Crystal & Symmetry & System & Theory & Remark & Result \\
\hline
NiSi & Pnma & randomly placed Al atoms on Si sites, 12.0 per 100 lattice sites, or 24% of the Si sites, atoms at rest, averaged over directions & r2SCAN + Kubo-Greenwood on PBEsol geometries & over 15% unsure, as the sampled cells differ; the extrapolation to zero broadening is over 20% unsure; a cell changed shape, which a film might not allow & residual resistivity ρ0 21.5 micro-ohm cm; ratio of residual resistivity ρ0 to defect content 1.8 μΩ cm per % of sites \\
amorphous HfO2 surface at a coverage of 6.7 F atoms per nm² & - & intact adsorbed AlCl3, coverage 0.84 per nm² & r2SCAN on r2SCAN+rVV10 geometries & one small patch, and a learned potential made the glass; the surface is metastable, as it has a lower form & adsorbate-induced vacuum level shift relative to the adsorbate-free surface 0.06 eV \\
AlN & - & Mo(Al), charge 0, spin 1/2, about Cs symmetry, nucleus: Al with 4 N at 1.87 to 1.89 Å, 3.19 Å from the atom with the most spin, mean of 2 alike & PBEsol on HSE06 geometries & the ground state is unsure; the isotropic part lacks core polarization & isotropic ²⁷Al HFCC 0.06 MHz; b(²⁷Al) = (A∥ − A_iso)/2 0.32 MHz \\
initially bare Ge(100), with buckled dimers (p(2×2)), then modified (added F: 15.6 per nm²) & - & recoil ejection of F from the surface, kick along the outward normal to the F atom, which has 1 F-Ge bond to the surface and is outermost, 1.28 nm² cell at 0 K & DFT (r2SCAN) & Bader's method divides the host's own bonds unreliably & mean Bader charge on the bonded Ge neighbors before the kick 1.82 e \\
CF2 on GaN(10-10) with every surface Ga bonded to one F and every surface N bonded to one H & - & coverage 1.01 per nm², reacted: CF3 (with F from the surface, on Ga) & HSE06-D3//r2SCAN+rVV10 & not checked against measurements; other products may be lower & ΔE_ads, reactive, from the gas phase (exothermic < 0) -1.47 eV \\
TiN & No. 225 & (100) cleavage through a layer of substitutional Pt on Ti sites, 2.79 Pt per nm² or 1 per 4 primitive cells of the plane, neutral cell, cut between atomic planes 2.12 Å apart, with Ti and N outermost on both sides & RPBE on rescaled r2SCAN geometries & not checked against measurements & W_sep(with Pt) − W_sep(pure) per Pt atom for rigid cleavage -1.43 eV; rigid-block cohesive strength estimated at the separation of maximum traction in r2SCAN 19.9 GPa; estimated change in peak cohesive stress (σ_max − σ_max,pure)/σ_max,pure at the r2SCAN peak-traction opening -26.2 % \\
amorphous indium gallium zinc oxide with an atomic ratio of In:Ga:Zn = 1:3:6 & - & O atom (bonded to 2 Ga and 1 Zn; 2.46 Å from the defect) at an O vacancy holding two H (charge 0; as two H on metals; the missing O was bonded to 1 Ga and 3 Zn; nearest metals Ga at 1.6 Å, Zn at 2.1 Å, Zn at 2.2 Å, Zn at 2.7 Å and Zn at 3.4 Å) & DFT (r2SCAN) & not checked against measurements; a learned potential made the glass; with the core hole its sign may differ & ΔEB(O 1s, initial state) with respect to the pristine-film O average -0.25 eV; initial-state contribution to the O 1s binding energy shift, referenced to the same atom with no defect present -0.06 eV \\
a single P adatom on Cu(110) & - & - & r2SCAN+rVV10 & - & shortest distance to an Cu atom at the most stable adsorption site 2.30 Å; zad − z_top(clean) at the lowest-energy site 1.00 Å; net Bader charge at the lowest-energy adsorption site -0.52 e; magnitude of the Hirshfeld atomic spin population N↑ − N↓ of the adatom at the minimum-energy site 0.00 μB \\
the aqueous cleavage of the Ge-Ge bond of Ge(OGeH3)2(GeH3)-GeH3 (a cluster model of germanium under its native oxide) by HF & - & 3 further explicit waters, etchant at 1 mol/L, associative path & LC-ωPBE-D3(BJ)/SMD//B3LYP-D4 & this method missed its lab check; rough, as its top isn't a saddle; ωB97M-V's barriers for Ge and SiGe are far above those from measured etch rates & activation free energy at 25 °C (largest rise from the reactants or any earlier minimum) 143.7 kJ/mol; log10 of the Eyring rate constant per bond (s⁻¹) at 25 °C and 1 M etchant -12.4 \\
α-quartz SiO2 & - & (K(i) + Zr(Si)) complex, charge 0, spin 1/2, about C1 symmetry, nucleus: O with 2 Si at 1.62 Å, 3.31 Å from the atom with the most spin & DD-PBE0 on HSE06 geometries & this charge is never the stable one & Fermi contact hyperfine coupling a_iso of ¹⁷O -12.8 MHz; electron–nuclear dipolar coupling constant T for ¹⁷O (A∥ = A_iso + 2T) -0.78 MHz; nuclear quadrupole coupling constant of ¹⁷O -5.44 MHz; site spin magnetisation (Voronoi-cell integration) 0.015 electrons \\
a-GaZnO (Ga:Zn = 1:1) & - & O atom (bonded to 2 Ga and 2 Zn at 1.88 to 2.11 Å), defect-free, quenched sample 4 & LAK on r2SCAN geometries & such values missed their lab check; a learned potential made the glass & ¹⁷O quadrupolar coupling constant C_Q 2.50 MHz \\
a-InGaO (In:Ga = 2:1) & - & H atom (neighbours Ga at 1.69 Å (which has 4 O), In at 2.19 Å (5 O); nearest O at 2.38 and 2.42 Å) at interstitial H (charge -1; as H on metal; nearest metals Ga at 1.7 Å, In at 2.2 Å, In at 2.8 Å, Ga at 2.9 Å and Ga at 3.1 Å) & HSE06 on r2SCAN geometries & such values missed their lab check, which had only other elements; a learned potential made the glass; the structure isn't a minimum in HSE06; usually not the lowest form at this charge & quadrupolar coupling C_Q(²H) 0.063 MHz; electric-field-gradient (EFG) asymmetry η 0.14 \\
reaction Co(EtCp)2* → Co(EtCp)* + (EtCp)* on Si-terminated CoSi2(111) precovered with 4.7 I per nm² & - & 1.49 nm² cell & optB88-vdW//rev-vdW-DF2 & the same calculation in rev-vdW-DF2 missed its lab check on clean surfaces' barriers; DFT didn't follow the whole path & transition-state energy referenced to the vapour-phase reactant 0.59 eV \\
hexagonal La2O3 & No. 164 & Zn(La), charge 0, spin 1/2, about Cs symmetry, nucleus: La with 7 O at 2.34 to 2.79 Å, 2.75 Å from the atom with the most spin, mean of 2 alike & DD-PBE0 on HSE06 geometries & a lower, rearranged state exists; the isotropic part lacks core polarization & isotropic HFCC for lanthanum-139 -14.6 MHz; anisotropic HF constant b of ¹³⁹La (defined by A∥ = a + 2b) -1.04 MHz \\
a shorted capacitor of tetragonal (P4mm) BaTiO3 (001) between Pt(001) electrodes & - & 17 cation planes thick, ending in BaO, fcc Pt strained to fit the film, abrupt single-domain model, with Sr in place of all the outermost cations at its top interface, polarized toward the top interface, planes counted from the interface that the polarization points away from & r2SCAN+rVV10 & not checked against measurements & out-of-plane polar cation–anion displacement in cation layer 7 0.12 Å; out-of-plane polar cation–anion displacement in cation layer 8 0.14 Å; out-of-plane polar cation–anion displacement in cation layer 9 0.12 Å; out-of-plane polar cation–anion displacement in cation layer 10 0.14 Å; out-of-plane polar cation–anion displacement in cation layer 11 0.12 Å; out-of-plane polar cation–anion displacement in cation layer 12 0.14 Å \\
bimolecular gas-phase exchange AlF3 + In(CH3)3 → Al(CH3)F2 + In(CH3)2F & - & - & r2SCAN-D4//ωB97X-D3(BJ) & not checked against measurements & 298 K reaction enthalpy 37.8 kJ/mol \\
gas-phase dissociation Ti(CH2Ph)Cl3 → TiCl3 + CH2Ph & - & - & PBE0-D3(BJ)//ωB97X-D3(BJ) & not checked against measurements & BDE at 0 K 1.79 eV \\
a-InGaO (In:Ga = 3:1) & - & O atom (neighbours Ga at 1.97 Å (which has 5 O), In at 2.24 Å (4 O), In at 2.24 Å (6 O), In at 2.28 Å (5 O); 2.61 Å from the defect) at an O vacancy (charge 0; the missing O was bonded to 3 In and 1 Ga; nearest metals In at 1.7 Å, In at 2.0 Å, Ga at 2.4 Å, In at 2.7 Å and In at 3.6 Å) & HSE06 ΔSCF on r2SCAN geometries & not checked against measurements; a learned potential made the glass & O 1s core-level binding energy shift relative to the O average in the defect-free film 0.26 eV \\
aqueous-phase hydrolysis of the Si-O linkage by water in the Si(OH)2F-OSiH3 cluster representing SiO2 & - & 6 further explicit waters, in pure water, associative path & B3LYP-D4/C-PCM & this method missed its lab check & G(top) − G(bottom) at 25 °C for the two points that set the ωB97M-V barrier 48.6 kJ/mol \\
interstitial H atom close to the interface of a-Al2O3 with bixbyite-type In2O3(001) & - & 1.2 Å into the amorphous Al2O3 from interface 1, bonded to 1 O at charge +1, bonded to 2 In at charge -1 & hybrid DFT (HSE06) & one site in one model; its depth differs with its charge & total spin magnetisation in charge state -1 0.00 μB; shortest bond length of the H atom, to In, charge state -1 1.854 Å; atomic charge of H in the intrinsic atomic orbital basis, charge state -1 -0.22 e \\
polar Pca2₁ HfO2 containing Gd on 6.25% of cation sites together with compensating O-site vacancies on 1.56% of O sites & - & (001) film at +1% biaxial strain, one quasi-random Hf30Gd2O63 cell, uniform polarization reversal with the polar and spacer layers swapping roles & HSE06 on r2SCAN+rVV10 geometries & 4f levels left out & computed electronic band gap (at the transition state) 4.94 eV \\
O adsorbed on clean Ag(111), coverage 10.4 nm⁻² & - & reaction 1/2 O2(g) → O(surface), 0.86 nm² cell & r2SCAN+rVV10 & this method missed its lab check; a rebuilt layer, which a real surface needn't reach & mean differential reaction energy over the range from zero to this coverage -0.55 eV; mean energy change of the reaction on going from 7.0 nm⁻² to this coverage -0.48 eV \\
4H-SiC & - & Pt(Si), 4H polytype, charge -1, spin 3/2, on the hexagonal site of Si, about C3v symmetry, nucleus: Si with 4 C at 1.84 to 1.90 Å, 3.11 Å from the atom with the most spin, mean of 3 alike & DD-PBE0 on HSE06 geometries & - & site spin magnetisation (Voronoi-cell integration) 0.023 electrons \\
bixbyite In2O3 & Ia-3 & Mg on In's site next to a vacancy of In, in its lowest form at each charge & hybrid DFT (HSE06) & the pair may not be bound; an unsure charge correction; not checked against measurements & ΔV_rel (q = -3, EF = EV) 5.5 Å3; relaxation volume of the defect with charge -3, electron chemical potential at the CBM -12.4 Å3 \\
m-ZrO2 & - & Se(O), on the O site with 4 Zr neighbours at a mean 2.21 Å, net spin 1 μB at charge +5 and 0 μB at charge +4 & HISS & it has rearranged away from the named sites; one charge is never the lowest (negative U); an unsure charge correction; the host also self-traps holes; such values missed their lab check & vertical absorption energy for exciting a valence band electron to the defect at charge +5 1.68 eV \\
solid phase of Se2Cl2 & - & molecular crystal, space group P21/c, 4 formula units per primitive cell & rev-vdW-DF2 & the crystal's bond lengths may be wrong, to judge by measurements & density ρ 3.314 g/cm3; lattice parameter (unique axis) 13.554 Å; Γ-point frequency of the lowest optical branch 19 cm-1 \\
TiSi2 & No. 63 & diffusion of interstitial argon, on the way Ar takes a site of Si and pushes that atom out, in the fastest direction, along [001] & r2SCAN + harmonic transition-state theory & not checked against measurements; the lowest interstitial has a host atom off its site, which may take a high barrier to reach; the small cell strains the interstitial, raising its energy; the small cell strains the saddle, raising its energy; the barrier within one plane is at rougher settings; one saddle of the network is mostly a move of host atoms, with an assumed prefactor; one hop wasn't confirmed by a DFT saddle, so a barrier may be higher; a lower path may have been missed; most of the impurity would be trapped at vacancies, so a measured diffusivity would be lower; reaching this path from the most stable site may cost more & log10 diffusivity (m²/s, T = 100 °C) -19.0; log10 diffusivity (m²/s, T = 400 °C) -13.7; log10 diffusivity (m²/s, T = 800 °C) -11.2; diffusion activation energy Q (from the slope of the Arrhenius plot at 400 °C) 0.88 eV; log₁₀[D₀/(m² s⁻¹)] at 400 °C -7.1 \\
Hf & No. 194 & silicon diffusion via vacancies, on Hf's site, paired with a vacancy of Hf & RPBE on r2SCAN geometries & not checked against measurements & migration barrier within the (001) plane 0.93 eV; upper-bound activation energy for migration in three dimensions 1.05 eV; peak energy of the highest impurity–vacancy exchange step, measured from the most strongly bound impurity–vacancy pair 0.93 eV; solute–vacancy binding energy (positive = attractive) 0.11 eV \\
In adatom on W(110) & - & - & transition-state theory on r2SCAN+rVV10 & this method missed its lab check on barriers & hopping rate per path in the easiest direction at 25 °C 2e+07 s⁻¹; hopping rate per path in the easiest direction at 100 °C 2.1e+08 s⁻¹; hopping rate per path in the easiest direction at 250 °C 3e+09 s⁻¹; hopping rate per path in the easiest direction at 400 °C 1.3e+10 s⁻¹ \\
transition state for gas-phase ligand exchange between ZrF4 and SiH(CH3)3 to give ZrHF3 and SiF(CH3)3 & - & singlet path & ωB97X-D3(BJ) & - & length of the forming Si–F bond 1.89 Å; Mayer bond index for the forming Si-F bond 0.53 \\
Cd-doped γ-InSe (space group R3m), 3.12% Cd on the In sublattice, 5.3×10²⁰ cm⁻³ & - & bulk layered crystal, periodic array of neutral dopants, site beside 3 Se and 1 In (in its layer's lower half, along z), at the undoped r2SCAN+rVV10 lattice, site symmetry 3m, no spin-orbit coupling & r2SCAN on r2SCAN+rVV10 geometries & not checked against measurements; another form is close in energy, and other methods may prefer it & valence band maximum relative to the Fermi level in the undoped crystal with the same hole density and a uniform neutralising background 0.311 eV \\
amorphous In-Ga-Zn oxide (In:Ga:Zn = 5:1:6) & - & In atom (bonded to 4 O; to 5 O without the defect; 2.42 Å from the defect) at an O vacancy holding two H (charge +2; as one H on metal and a hydroxyl; the missing O was bonded to 2 In and 1 Ga; nearest metals Ga at 1.8 Å, In at 2.3 Å, In at 2.4 Å, Zn at 3.4 Å and Zn at 3.7 Å) & HSE06 on r2SCAN geometries & such values missed their lab check, which had only other elements; a learned potential made the glass & ¹¹⁵In nuclear quadrupole coupling constant (C_Q) -293 MHz \\